Simulation summary

According to r2SCAN, Pt3Cu4Au2 (C2/m) has a mean Bader charge (Pt) of -0.36 e, a mean Bader charge (Cu) of 0.39 e and a mean Bader charge (Au) of -0.24 e.